Crystal & Space group & Method & Enthalpy of formation [eV/atom] & measured \\
\hline
rhombohedral Al4Sc2C5 & R-3m & DFT-r2SCAN & -0.30 & - \\
monoclinic HgSe3 & C2 & r2SCAN+rVV10 & -0.09 & - \\
tetragonal Nb2Ge & I4/mcm & DFT-r2SCAN & -0.43 & - \\
Heusler SnAg2Li & - & DFT-r2SCAN & -0.19 & - \\
triclinic NH8In8PI10 & P1 & r2SCAN+rVV10 & -0.40 & - \\
monoclinic Bi2AsS2 & C2/m & r2SCAN+rVV10 & -0.30 & - \\
monoclinic Zr2MgN3 & C2/c & DFT-PBEsol & -1.65 & - \\
monoclinic MoCu2O4 & C2/c & r2SCAN+U & -1.32 & - \\
NiSi3P4 & Pmn21 & DFT-r2SCAN & -0.28 & - \\
In2AlN3 & Cmc21 & r2SCANh & -0.61 & - \\
hexagonal Ni2SbTe2 & P63/mmc & DFT-r2SCAN & -0.27 & - \\
rhombohedral Lu3Se4 & R-3m & r2SCAN+rVV10 & -1.94 & - \\
ScPt6In & Fm-3m & DFT-r2SCAN & -0.76 & - \\
rhombohedral PbIn3Ni4Zr4Li3 & R3m & DFT-HSE06 & -0.47 & - \\
orthorhombic MgTeSe & Pmn21 & optB86b-vdW & -0.69 & - \\
monoclinic In2AuAgTe2Se2 & C2 & r2SCAN+rVV10 & -0.34 & - \\
CaYC4 & I41/amd & DFT-r2SCAN & -0.25 & - \\
rhombohedral Sn13Te10S3 & R3 & r2SCAN+rVV10 & -0.30 & - \\
rhombohedral ordered CdTe0.75S0.25 & R3m & DFT-r2SCAN & -0.59 & - \\
GeSiTe3 & R3m & r2SCAN+rVV10 & 0.00 & - \\
tetragonal ZnSi4C3N2 & I-4m2 & DFT-r2SCAN & -0.52 & - \\
Cs3TaTe4 & Pnma & r2SCAN+rVV10 & -1.04 & - \\
rhombohedral ScAgTe2 & R-3m & DFT-r2SCAN & -0.87 & - \\
hexagonal WS2 & P63/mmc & HSE06+D3 & -0.91 & formation enthalpy -259.4 kJ/mol (hexagonal, 298 K) \\
Tl2PdAs4Se8 & C2/c & r2SCAN+rVV10 & -0.21 & - \\
tetragonal BiLa2O2 & I4/mmm & DFT-PBEsol & -2.72 & - \\
rhombohedral AgMg2B2 & R-3m & DFT-r2SCAN & -0.13 & - \\
V4P7 & P-4m2 & DFT-r2SCAN & -0.51 & - \\
cubic Pt2La2O7 & Fd-3m & DFT-HSE06 & -1.97 & - \\
orthorhombic CuHoO3 & Pnma & r2SCAN+U & -2.33 & - \\
orthorhombic AgPt9CsSiSb2 & Amm2 & DFT-r2SCAN & -0.36 & - \\
FeAu7 & Fm-3m & DFT-r2SCAN & 0.08 & - \\